Simulation summary

With r²SCAN, we obtain for Si<sub>Sb</sub> in BiTi<sub>2</sub>Sc<sub>2</sub>Sb (space group I4mm) (on 1 of 5 sublattice sites) a N(E) within ~0.4 eV of E<sub>F</sub> of 1.061 states/eV per atom.
Calculations on Si substituting for Te (next to 2 Cu and 2 Ge) in Cu2GeTe3 (space group Cm) (1 in 15) with vdW-DF3-opt1 yield a N(E) within ~0.4 eV of E<sub>F</sub> of 0.288 states/eV per atom.
With r²SCAN, we obtain for V<sub>Ti</sub><sup>×</sup> (site 1 of 3) in Pt<sub>3</sub>Ti<sub>5</sub> (space group Cmmm) (32-atom host supercell) a N(E) within ~0.4 eV of E<sub>F</sub> of 1.188 states/eV per atom.
With PBEsol, we obtain for GaZr<sub>2</sub>N (space group R3m) a N(E) within ~0.4 eV of E<sub>F</sub> of 0.382 states/eV per atom.
With PBEsol, we obtain for Ag<sub>3</sub>Sc<sub>2</sub> (space group I4/mmm) a N(E) within ~0.4 eV of E<sub>F</sub> of 0.696 states/eV per atom, a G<sub>VRH</sub> of 30.47 GPa, a Young's modulus (Voigt–Reuss–Hill average) of 82.84 GPa, an elastic constant C<sub>11</sub> of 113.6 GPa, an elastic constant C<sub>12</sub> of 101.2 GPa and an elastic constant C<sub>13</sub> of 79.62 GPa.
With HSE06, we obtain for V<sub>Ru</sub><sup>×</sup> (12-fold site) in Ru<sub>7</sub>Zr<sub>4</sub>Si<sub>6</sub> (space group Im-3m) (34-atom host supercell) a N(E) within ~0.4 eV of E<sub>F</sub> of 0.351 states/eV per atom.
With vdW-DF2, we obtain for Fe3W (space group Pm-3m) a N(E) within ~0.4 eV of E<sub>F</sub> of 1.022 states/eV per atom, a spin polarisation near the Fermi level of -34.91 % and a highest spin moment of any atom of 0.747 μ_B.
Calculations on V<sub>Au</sub><sup>×</sup> in Bi<sub>6</sub>AuPt (space group C2/m) (32-atom host supercell) with v2-sregTM yield a N(E) within ~0.4 eV of E<sub>F</sub> of 0.496 states/eV per atom.
Calculations on Ba<sub>Sr</sub> (site 1 of 2) in Sn<sub>3</sub>Sr (space group R-3m) (on 1 of 8 sublattice sites) with vdW-DF2 yield a N(E) within ~0.4 eV of E<sub>F</sub> of 0.459 states/eV per atom.
With HSE06, we obtain for AgPd<sub>3</sub>Hf<sub>2</sub> (space group P4mm) a N(E) within ~0.4 eV of E<sub>F</sub> of 0.305 states/eV per atom.
Calculations on In<sub>3</sub>Ir<sub>5</sub> (space group Cmmm) with LDA yield a N(E) within ~0.4 eV of E<sub>F</sub> of 0.932 states/eV per atom.
Calculations on Ag<sub>In</sub><sup>×</sup> in InAgAuCa (space group F-43m) (32-atom host supercell) with PBEsol yield a N(E) within ~0.4 eV of E<sub>F</sub> of 0.379 states/eV per atom.
Calculations on In<sub>Al</sub> (site 3 of 5) in Al<sub>3</sub>Ti (space group I4/mmm) (8.33% In-doped) with BEEF-vdW yield a N(E) within ~0.4 eV of E<sub>F</sub> of 0.401 states/eV per atom.
Calculations on Bi<sub>Ti</sub> (site 3 of 3) in Ti<sub>3</sub>ZrHf<sub>2</sub>N<sub>6</sub> (space group Cm) (11.1% Bi-doped) with r²SCAN+rVV10 yield a N(E) within ~0.4 eV of E<sub>F</sub> of 0.346 states/eV per atom.
Calculations on Pd substituting for Rh in CrIr2Rh (space group Ama2) (1 in 8) with TM yield a N(E) within ~0.4 eV of E<sub>F</sub> of 0.902 states/eV per atom, a spin polarisation near the Fermi level of 36.97 %, a total spin magnetic moment of the cell of 7.086 μ_B and a highest spin moment of any atom of 1.604 μ_B.
Calculations on MoZr<sub>2</sub>N<sub>3</sub> (space group C2/m) with PBEsol yield a N(E) within ~0.4 eV of E<sub>F</sub> of 0.325 states/eV per atom, a G<sub>VRH</sub> of 171.1 GPa, a Young's modulus (Voigt–Reuss–Hill average) of 430.1 GPa, a Poisson's ratio (Hill) of 0.257, a polycrystalline longitudinal sound velocity of 8.060 km s⁻¹ and a v<sub>t</sub> (polycrystal) of 4.611 km s⁻¹.
Calculations on O<sub>i</sub><sup>×</sup> in V<sub>8</sub>Ti<sub>5</sub> (space group R-3m) (52-atom host supercell) with LDA yield a N(E) within ~0.4 eV of E<sub>F</sub> of 1.447 states/eV per atom.
With PBEsol, we obtain for V<sub>Mo</sub><sup>×</sup> (site 4 of 6) in Mo<sub>14</sub>TaZr (space group Cmmm) (32-atom host supercell) a N(E) within ~0.4 eV of E<sub>F</sub> of 0.624 states/eV per atom.
With PBEsol, we obtain for La substituting for Ba in Ba2SrGa (space group P4/mmm) (1 in 16) a N(E) within ~0.4 eV of E<sub>F</sub> of 1.067 states/eV per atom.
Calculations on Nb<sub>Ir</sub><sup>×</sup> in Ni<sub>4</sub>IrNb (space group F-43m) (24-atom host supercell) with rVV10 yield a N(E) within ~0.4 eV of E<sub>F</sub> of 1.063 states/eV per atom.
Calculations on Ni<sub>4</sub>ZrP<sub>2</sub> (space group P4<sub>2</sub>/mnm) with rev-vdW-DF2 (remark: doubtful: the average over energy may be far from the value at the Fermi level itself, and can even change the other way) yield a N(E) within ~0.4 eV of E<sub>F</sub> of 0.709 states/eV per atom.
With HSE06, we obtain for Ru<sub>2</sub>YbGe<sub>2</sub> (space group I4/mmm) a N(E) within ~0.4 eV of E<sub>F</sub> of 0.452 states/eV per atom.
With PBEsol, we obtain for S<sub>Te</sub> in Pd<sub>2</sub>Te<sub>3</sub> (space group R-3c) (on 1 of 18 sublattice sites) a N(E) within ~0.4 eV of E<sub>F</sub> of 0.530 states/eV per atom.
Calculations on O<sub>i</sub><sup>×</sup> in IrTa<sub>7</sub> (space group Pm-3) (32-atom host supercell) with vdW-DF3-opt1 yield a N(E) within ~0.4 eV of E<sub>F</sub> of 0.838 states/eV per atom.
With r²SCAN, we obtain for VTiO<sub>4</sub> (space group Pmma) (remark: doubtful: the average over energy may be far from the value at the Fermi level itself, and can even change the other way) a N(E) within ~0.4 eV of E<sub>F</sub> of 0.226 states/eV per atom.
With r²SCAN+D3(BJ), we obtain for MoWV<sub>2</sub>S<sub>8</sub> (space group P-6m2) a N(E) within ~0.4 eV of E<sub>F</sub> of 0.177 states/eV per atom, a spin polarisation near the Fermi level of -57.32 % and a highest spin moment of any atom of 0.948 μ_B.
With r²SCAN+rVV10, we obtain for As<sub>Te</sub> (site 1 of 4) in MoTaSe<sub>2</sub>Te<sub>2</sub> (space group P3m1) (on 1 of 12 sublattice sites) a N(E) within ~0.4 eV of E<sub>F</sub> of 0.458 states/eV per atom and a spin polarisation near the Fermi level of -10.26 %.
With rev-vdW-DF2, we obtain for a neutral Al-on-Sc antisite in ScCoAl5 (space group P4/mmm) (28-atom cell) a N(E) within ~0.4 eV of E<sub>F</sub> of 0.399 states/eV per atom.
Calculations on Cr<sub>Au</sub> in δ-SnAu (on 1 of 16 sublattice sites) with r²SCAN+rVV10 (remark: doubtful) yield a N(E) within ~0.4 eV of E<sub>F</sub> of 0.329 states/eV per atom and a total spin magnetic moment of the cell of 4.413 μ_B.
With r²SCAN+SOC, we obtain for Sc<sub>Ag</sub> in L12 AgPt<sub>3</sub> (on 1 of 8 sublattice sites) a N(E) within ~0.4 eV of E<sub>F</sub> of 0.831 states/eV per atom.
Calculations on NiSnSb (space group R-3m) with LDA yield a N(E) within ~0.4 eV of E<sub>F</sub> of 0.515 states/eV per atom.
Calculations on a neutral manganese vacancy defect (Vac_Mn) in tetragonal YMnPt6 (space group P4/mmm) (32-site supercell) with PBEsol yield a N(E) within ~0.4 eV of E<sub>F</sub> of 0.795 states/eV per atom, a spin polarisation near the Fermi level of 12.54 %, a total spin magnetic moment of the cell of 12.16 μ_B and a highest spin moment of any atom of 3.841 μ_B.